Simulation summary

| formula | symmetry | system | method | remark | ΔE_sub [eV] |
|---|---|---|---|---|---|
| Zn2STe | R3m | P replacing S (P_S) (site 1 of 2), substituted fraction x = 1/8 | r²SCAN | - | 1.70 |
| SrHfCu4Al2 | P-6m2 | Zn substituting for Cu (7-fold site), 1 in 16 | SevenNet-l3i5 (machine-learned potential) | - | -0.05 |
| orthorhombic copper germanate | - | Ag replacing Ge (Ag_Ge), substituted fraction x = 1/8 | HSE06+D3(BJ) | not the ground state; doubtful: it includes the strain energy of another functional's geometry | 9.15 |
| Co7Ga | Fm-3m | Sn replacing Ga (Sn_Ga), substituted fraction x = 1/4 | GGA-PBEsol | - | 1.00 |
| Fe2NiTe2 | - | V substituting for Fe in a sheet, 1 in 8 | r²SCAN | doubtful | -0.83 |
| Pd3Sn2S2 | I213 | Bi replacing Sn (Bi_Sn), substituted fraction x = 1/8 | GGA-PBEsol | - | 0.22 |
| Sc3RuAl2 | P4/mmm | Ni replacing Ru (Ni_Ru), substituted fraction x = 1/4 | PET-OMat-S (machine-learned potential) | - | 0.44 |
| InGa4Al3Se8 | P3m1 | Zn replacing Al (Zn_Al) (site 1 of 3), substituted fraction x = 1/12 | r2SCAN+D3(BJ) | - | 0.87 |
| Rh2ZnSn4 | R-3m | Ag replacing Zn (Ag_Zn), substituted fraction x = 1/4 | AM05 | doubtful: it includes the strain energy of another functional's geometry | 0.24 |
| WMoRhAl5 | P4/mmm | Zn replacing Al (Zn_Al) (next to 6 Al, 2 Mo, 2 Rh and 2 W), substituted fraction x = 1/20 | HSE | - | 0.75 |
| NdTlS2 | R-3m | Bi replacing Nd (Bi_Nd), substituted fraction x = 1/7 | PET-OMat-S (machine-learned potential) | - | 4.20 |
| SrIrIn2 | Cmcm | Ba replacing Sr (Ba_Sr), substituted fraction x = 1/8 | HSE | doubtful: it includes the strain energy of another functional's geometry | 0.15 |
| TiPtCu4 | F-43m | Hf substituting for Ti, 1 in 4 | PET-OMat-S (machine-learned potential) | - | -0.75 |
| InAlAs2 | Amm2 | Sb substituting for As (next to 1 As), 1 in 18 | MACE-MPA-0 (machine-learned potential) | - | -0.24 |
| Heusler VNi2Al | - | Cu replacing Ni (Cu_Ni), substituted fraction x = 1/16 | GGA-PBEsol | - | 0.61 |
| SrMgIn3 | I-4m2 | Pb replacing In (Pb_In) (5-fold site), substituted fraction x = 1/15 | SCAN+rVV10 | doubtful: it includes the strain energy of another functional's geometry | 0.24 |